- Ru(0001) with a quarter monolayer of atomic oxygen adsorbed at hcp hollows in a (2×2) arrangement, C atom (in C6H5S; bonded to H and 2 C, and to Ru of the surface; C-C 1.44 to 1.45 Å, C-surface Ru 2.20 Å; one of 3 alike) of reacted PhSH (split into C6H5S (on O and Ru) and H (on Ru)), adsorbed at an areal density of 0.99/nm²: r2SCAN ΔSCF on r2SCAN+rVV10 geometries (remark: its lab check passed, but had no case like this; other products may be lower) binding energy of the C 1s photoemission line (zero at the Fermi level, calibrated using one measured line) 283.87 eV